Simulation summary

With HSE06 on r2SCAN geometries, we obtain for an O atom (bonded to 1 In and 2 Ga; 3.43 Å from the defect) at interstitial H (charge -1; as a hydroxyl; nearest metals Ga at 2.5 Å, Ga at 2.6 Å, In at 2.8 Å, Ga at 2.8 Å and Ga at 3.6 Å) in amorphous In-Ga-Zn-O (In:Ga:Zn = 1:4:1) (remark: such values missed their lab check; a learned potential made the glass; metals trap two of the electrons, and in HSE06 such forms are almost never as stable as charge +1) a ¹⁷O C_Q of 5.56 MHz. With LAK on r2SCAN geometries, we obtain for an O atom (bonded to 2 In and 2 Zn at 1.94 to 2.40 Å) in a-InZnO (In:Zn = 2:1) (defect-free, quenched sample 5) (remark: such values missed their lab check; a learned potential made the glass) a ¹⁷O C_Q of -2.46 MHz. With HSE06 on r2SCAN geometries, we obtain for an O atom (bonded to 1 In and 2 Ga; 2.90 Å from the defect) at an O vacancy (charge 0; the missing O was bonded to 2 Ga and 1 Zn; nearest metals Ga at 1.5 Å, Zn at 1.8 Å, In at 2.5 Å, Ga at 3.0 Å and Zn at 3.2 Å) in amorphous In-Ga-Zn-O (In:Ga:Zn = 2:3:1) (remark: such values missed their lab check; a learned potential made the glass) a ¹⁷O C_Q of 6.06 MHz. With r2SCAN with semicore states, we obtain for an O atom (bonded to 3 In and 1 Zn at 2.10 to 2.20 Å) in amorphous In-Ga-Zn-O (In:Ga:Zn = 10:1:1) (defect-free, quenched sample 7) (remark: such values missed their lab check; a learned potential made the glass) a ¹⁷O C_Q of 3.19 MHz. Calculations on an O atom (bonded to 2 In and 2 Zn; to 2 In and 1 Zn without the defect; 3.86 Å from the defect) at interstitial H (charge +1; as a hydroxyl; nearest metals In at 2.6 Å, In at 2.7 Å, Ga at 2.7 Å, In at 2.8 Å and In at 3.0 Å) in amorphous In-Ga-Zn-O (In:Ga:Zn = 2:1:2) with HSE06 on r2SCAN geometries (remark: such values missed their lab check; a learned potential made the glass) yield a ¹⁷O C_Q of 3.94 MHz. With HSE06 on r2SCAN geometries, we obtain for an O atom (bonded to 3 Ga; 3.19 Å from the defect) at an O vacancy (charge +2; the missing O was bonded to 3 Ga; nearest metals Ga at 1.9 Å, Ga at 1.9 Å, Ga at 2.0 Å, Ga at 3.5 Å and Ga at 3.6 Å) in amorphous In-Ga oxide (In:Ga = 1:5) (remark: such values missed their lab check; a learned potential made the glass) a ¹⁷O C_Q of 6.92 MHz. Calculations on an O atom (bonded to 1 In and 2 Ga; 2.63 Å from the defect) at interstitial H (charge -1; as a hydroxyl; nearest metals Ga at 2.5 Å, Ga at 2.6 Å, In at 2.8 Å, In at 3.0 Å and In at 3.1 Å) in a-InGaO (In:Ga = 1:2) with r²SCAN (remark: such values missed their lab check; a learned potential made the glass; metals trap two of the electrons, and in HSE06 such forms are almost never as stable as charge +1; includes a lasting rearrangement of the glass) yield a ¹⁷O C_Q of 5.45 MHz and an EFG asymmetry parameter η of 0.49. Calculations on an O atom (bonded to 4 Zn; 2.56 Å from the defect) at interstitial H (charge -1; as H on metal; nearest metals Zn at 1.6 Å, In at 2.2 Å, Zn at 2.4 Å, Zn at 3.1 Å and In at 3.3 Å) in amorphous In-Zn oxide (In:Zn = 1:2) with HSE06 on r2SCAN geometries (remark: such values missed their lab check; a learned potential made the glass; usually not the lowest form at this charge) yield a ¹⁷O C_Q of -2.07 MHz. With LAK on r2SCAN geometries, we obtain for an O atom (bonded to 1 Ga and 2 Zn at 1.82 to 1.94 Å) in amorphous Ga-Zn oxide (Ga:Zn = 2:1) (defect-free, quenched sample 5) (remark: such values missed their lab check; a learned potential made the glass) a ¹⁷O C_Q of 3.54 MHz. With r²SCAN, we obtain for an O atom (bonded to 3 In and 1 Zn; 2.89 Å from the defect) at an O vacancy with one H 2.7 Å away (charge -1; as H on metal; the missing O was bonded to 1 Ga and 2 Zn; the metals nearest to the vacant site are Ga at 1.4 Å, Zn at 1.8 Å, Ga at 2.9 Å, Zn at 3.4 Å and Ga at 3.7 Å) in underdense amorphous InGaZnO4 of density 5.53 g/cm³ (remark: such values missed their lab check; a learned potential made the glass; metals trap two of the electrons, and in HSE06 such forms are almost never as stable as charge +1) a ¹⁷O C_Q of -2.41 MHz and an EFG asymmetry parameter η of 0.59. With r²SCAN, we obtain for an O atom (bonded to 2 Ga and 1 Zn; 3.44 Å from the defect) at interstitial H (charge -1; as H on metal; nearest metals Zn at 1.7 Å, Zn at 1.7 Å, Ga at 2.9 Å, Zn at 3.1 Å and Ga at 3.4 Å) in amorphous In-Ga-Zn-O (In:Ga:Zn = 1:3:6) (remark: such values missed their lab check; a learned potential made the glass; usually not the lowest form at this charge) a ¹⁷O C_Q of 5.42 MHz and an EFG asymmetry parameter η of 0.65. Calculations on an O atom (bonded to 4 In; 2.37 Å from the defect) at an O vacancy holding one H (charge +1; as H on metal; the missing O was bonded to 3 In and 1 Ga; nearest metals In at 2.5 Å, In at 2.5 Å, In at 2.7 Å, Ga at 2.7 Å and In at 3.0 Å) in a-InGaO (In:Ga = 1:1) with HSE06 on r2SCAN geometries (remark: such values missed their lab check; a learned potential made the glass; includes a lasting rearrangement of the glass) yield a ¹⁷O C_Q of -2.53 MHz. With HSE06 on r2SCAN geometries, we obtain for an O atom (bonded to 3 In and 1 Zn; 3.99 Å from the defect) at interstitial H (charge -1; as H on metal; nearest metals In at 1.9 Å, In at 2.0 Å, In at 2.6 Å, In at 3.2 Å and In at 3.5 Å) in a-InZnO (In:Zn = 1:1) (remark: such values missed their lab check; a learned potential made the glass; usually not the lowest form at this charge) a ¹⁷O C_Q of -2.47 MHz. With LAK on r2SCAN geometries, we obtain for an O atom (bonded to 2 In and 1 Ga at 1.89 to 2.20 Å) in a-InGaO (In:Ga = 3:1) (defect-free, quenched sample 8) (remark: such values missed their lab check; a learned potential made the glass) a ¹⁷O C_Q of 4.59 MHz. With r²SCAN, we obtain for an O atom (bonded to 1 Ga and 3 Zn; to 3 Zn without the defect; 3.56 Å from the defect) at interstitial H (charge +1; as a hydroxyl; nearest metals Ga at 2.5 Å, In at 2.7 Å, Zn at 2.7 Å, Zn at 2.7 Å and Zn at 2.9 Å) in amorphous In-Ga-Zn oxide (In:Ga:Zn = 1:1:2) (remark: such values missed their lab check; a learned potential made the glass) a ¹⁷O C_Q of -1.57 MHz and an EFG asymmetry parameter η of 0.41. Calculations on an O atom (bonded to 3 In and 1 Ga at 2.09 to 2.24 Å) in amorphous In-Ga-Zn-O (In:Ga:Zn = 3:2:1) (defect-free, quenched sample 4) with r2SCAN with semicore states (remark: such values missed their lab check; a learned potential made the glass) yield a ¹⁷O C_Q of 2.60 MHz. With HSE06 on r2SCAN geometries, we obtain for an O atom (bonded to 2 In and 2 Zn; to 1 In and 2 Zn without the defect; 3.33 Å from the defect) at interstitial H (charge +1; as a hydroxyl; nearest metals Zn at 2.3 Å, Zn at 2.5 Å, In at 2.6 Å, In at 2.9 Å and Zn at 2.9 Å) in amorphous In-Zn oxide (In:Zn = 1:3) (remark: such values missed their lab check; a learned potential made the glass; includes a lasting rearrangement of the glass) a ¹⁷O C_Q of 3.28 MHz. With LAK on r2SCAN geometries, we obtain for an O atom (bonded to 1 Ga and 2 Zn; 3.09 Å from the defect) at an O vacancy (charge +2; the missing O was bonded to 2 Ga and 1 Zn; nearest metals Ga at 2.0 Å, Ga at 2.1 Å, Zn at 2.5 Å, Ga at 3.3 Å and Ga at 3.4 Å) in a-GaZnO (Ga:Zn = 1:1) (remark: such values missed their lab check; a learned potential made the glass) a ¹⁷O C_Q of -2.40 MHz. Calculations on an O atom (bonded to 1 In and 3 Ga at 1.87 to 2.44 Å) in amorphous In-Ga oxide (In:Ga = 2:1) (defect-free, quenched sample 7) with LAK on r2SCAN geometries (remark: such values missed their lab check; a learned potential made the glass) yield a ¹⁷O C_Q of 2.29 MHz. With r2SCAN with semicore states, we obtain for an O atom (bonded to 1 Ga and 2 Zn at 1.86 to 2.00 Å) in a-GaZnO (Ga:Zn = 1:2) (defect-free, quenched sample 6) (remark: such values missed their lab check; a learned potential made the glass) a ¹⁷O C_Q of 5.00 MHz. With r²SCAN, we obtain for an O atom (bonded to 3 Ga; 3.56 Å from the defect) at an O vacancy holding two H (charge +2; as one H on metal and a hydroxyl; the missing O was bonded to 3 Ga; nearest metals Ga at 1.7 Å, Ga at 2.1 Å, Ga at 2.9 Å, Ga at 3.3 Å and Ga at 3.4 Å) in Ga2O3 with an amorphous structure (remark: such values missed their lab check; a learned potential made the glass) a ¹⁷O C_Q of -5.36 MHz and an EFG asymmetry parameter η of 0.83. With r²SCAN, we obtain for an O atom (bonded to 2 Ga and 1 Zn; 3.88 Å from the defect) at an O vacancy with one H 3.9 Å away (charge -1; as H on metal; the missing O was bonded to 2 Ga and 2 Zn; the metals nearest to the vacant site are Ga at 1.4 Å, Ga at 1.7 Å, Ga at 2.1 Å, Ga at 3.0 Å and Ga at 3.6 Å) in a-GaZnO (Ga:Zn = 5:1) (remark: such values missed their lab check; a learned potential made the glass; metals trap two of the electrons; the sign means little, as η is near 1) a ¹⁷O C_Q of -4.08 MHz and an EFG asymmetry parameter η of 0.97. With LAK on r2SCAN geometries, we obtain for an O atom (bonded to 1 Ga and 3 Zn; 3.15 Å from the defect) at interstitial H (charge +1; as a hydroxyl; nearest metals Zn at 2.4 Å, Zn at 2.5 Å, Zn at 2.5 Å, Zn at 2.6 Å and Zn at 2.8 Å) in amorphous Ga-Zn oxide (Ga:Zn = 1:5) (remark: such values missed their lab check; a learned potential made the glass; includes a lasting rearrangement of the glass) a ¹⁷O C_Q of 3.51 MHz. With r2SCAN with semicore states, we obtain for an O atom (bonded to 2 In, 1 Ga and 1 Zn at 1.88 to 2.23 Å) in amorphous In-Ga-Zn-O (In:Ga:Zn = 2:1:3) (defect-free, quenched sample 5) (remark: such values missed their lab check; a learned potential made the glass) a ¹⁷O C_Q of -1.81 MHz. Calculations on an O atom (bonded to 1 In, 1 Ga and 1 Zn; 4.00 Å from the defect) at an O vacancy with one H 2.6 Å away (charge -1; as H on metal; the missing O was bonded to 2 In and 2 Zn; the metals nearest to the vacant site are Zn at 1.6 Å, In at 1.9 Å, In at 2.1 Å, Zn at 2.5 Å and Zn at 3.5 Å) in amorphous In-Ga-Zn-O (In:Ga:Zn = 2:1:1) with LAK on r2SCAN geometries (remark: such values missed their lab check; a learned potential made the glass; metals trap two of the electrons, and in HSE06 such forms are almost never as stable as charge +1) yield a ¹⁷O C_Q of 4.01 MHz. With LAK on r2SCAN geometries, we obtain for an O atom (bonded to 1 In, 1 Ga and 1 Zn; to 1 In, 1 Ga and 2 Zn without the defect; 3.40 Å from the defect) at interstitial H (charge -1; as a hydroxyl; nearest metals Ga at 2.5 Å, Zn at 2.5 Å, Zn at 2.6 Å, Ga at 2.7 Å and In at 2.9 Å) in amorphous In-Ga-Zn oxide (In:Ga:Zn = 1:3:2) (remark: such values missed their lab check; a learned potential made the glass; metals trap two of the electrons, and in HSE06 such forms are almost never as stable as charge +1; includes a lasting rearrangement of the glass) a ¹⁷O C_Q of -4.16 MHz. Calculations on an O atom (bonded to 1 In and 2 Ga; to 1 In, 2 Ga and 1 Zn without the defect; 2.59 Å from the defect) at an O vacancy holding two H (charge +2; as one H on metal and a hydroxyl; the missing O was bonded to 2 In, 1 Ga and 1 Zn; nearest metals Zn at 2.0 Å, In at 2.2 Å, In at 2.3 Å, Ga at 2.5 Å and In at 3.4 Å) in amorphous In-Ga-Zn oxide (In:Ga:Zn = 1:2:1) with HSE06 on r2SCAN geometries (remark: such values missed their lab check; a learned potential made the glass) yield a ¹⁷O C_Q of 4.91 MHz. Calculations on an O atom (bonded to 2 In and 1 Ga; 3.49 Å from the defect) at interstitial H (charge +1; as a hydroxyl; nearest metals In at 2.5 Å, In at 2.6 Å, In at 2.6 Å, In at 2.7 Å and Ga at 2.8 Å) in amorphous In-Ga-Zn-O (In:Ga:Zn = 4:1:1) with r²SCAN (remark: such values missed their lab check; a learned potential made the glass; the sign means little, as η is near 1) yield a ¹⁷O C_Q of 3.94 MHz and an EFG asymmetry parameter η of 0.94.